{"compound": "SnSi4C5", "space_group": "I-4m2", "method": "HSE", "calculated electronic band gap [eV]": 1.9}
{"compound": "CsTiO6Cl", "space_group": "P312", "system": "-2.4% biaxial strain in the (0001) plane", "method": "HSE06+BSE", "EB of the lowest-lying direct exciton [eV]": 1.125}
{"compound": "In3Ga2As5", "space_group": "R3m", "system": "+1.5% biaxial strain in the (0001) plane", "method": "DFT-LDA", "strain energy [meV per atom]": 4.549, "mean in-plane stress (negative in compression) [GPa]": 1.858}
{"compound": "Ti2Cu3Ga", "space_group": "P4/mmm", "method": "r2SCAN+SOC", "calculated electronic band gap [eV]": 0.0}
{"compound": "Zr3Pd4Bi2As2", "space_group": "I-42m", "method": "GGA-PBEsol", "remark": "doubtful", "⟨ε∞⟩": 21.63, "long-wavelength index of refraction (isotropic average)": 4.651}
{"compound": "SrCdCu4O6", "space_group": "Pmm2", "system": "+3.6% biaxial strain in the (001) plane, other dimensions held", "method": "MACE-MPA-0 (machine-learned potential)", "lowest zone-centre optic mode frequency (negative when imaginary) [cm-1]": 48.48}
{"compound": "YAu2Zn3", "space_group": "P6/mmm", "method": "SevenNet-l3i5 (machine-learned potential)", "G_Hill [GPa]": 26.25, "polycrystalline Young's modulus (Hill) [GPa]": 72.33, "c11 [GPa]": 131.6, "c12 [GPa]": 77.14, "c13 [GPa]": 79.08, "c33 [GPa]": 155.5}
{"compound": "Cd5S2SeTe2", "space_group": "I-4m2", "method": "HSE", "me* [m0]": 0.12}
{"compound": "Y2Fe4Si3Ge", "space_group": "Amm2", "method": "r²SCAN", "density of electronic states g(E) within roughly 0.2 eV on either side of the Fermi level [states/eV per atom]": 0.809}
{"compound": "MgAg2SiTe4", "space_group": "I-42m", "method": "MACE-MPA-0 (machine-learned potential)", "average volume per atom [Å³/atom]": 32}
{"compound": "RbRhS2", "space_group": "P-3m1", "method": "AM05", "me* [m0]": 0.43}
{"compound": "Nb2WMo", "space_group": "Fm-3m", "method": "HSE", "density of electronic states g(E) within roughly 0.2 eV on either side of the Fermi level [states/eV per atom]": 0.530, "avg. Fermi velocity vF [10⁵ m/s]": 8.666, "G_Hill [GPa]": 69.46, "polycrystalline Young's modulus (Hill) [GPa]": 190.4, "c11 [GPa]": 407.9, "c12 [GPa]": 165.0}